| Compound | Space group | Case | Method | Remark | Barrier to splitting adsorbed H2S in r2SCAN [eV] | Transition-state energy for splitting H2S in r2SCAN [eV] |
|---|---|---|---|---|---|---|
| trigonal Hf2Pd3Zn | P-3m1 | (0001) surface plane | r2SCAN | on (0001), S next to Hf, H to Hf and Pd | 0.12 | -0.548 |